When Co replacing Si at the (113) twin boundary of C54-type TiSi2 (1.4 solute atoms per nm², with a the shortest axis and c the longest) is calculated with RPBE (remark: not checked against measurements), the energy of segregation from the same kind of site in bulk TiSi2 to the most stable site (negative if bound) is -2.41 eV.